r2SCAN+rVV10 run on Cd4SSeTe2 [Pm] finished: mean bond length between the Cd site and its 6 nearest neighbours = 2.919 Å
GGA-PBE run on Mn4CdO8 [C2/m] finished: mean bond length between the Cd site and its 6 nearest neighbours = 2.383 Å
GGA-PBE run on CdCuF3 [P2/m] finished: mean bond length between the Cd site and its 6 nearest neighbours = 2.272 Å